First-principles data

With r2SCAN, we obtain for NiGa2S4 (nickel gallium sulfide) [C2, monoclinic] a volume of 20.5 Å³ per atom.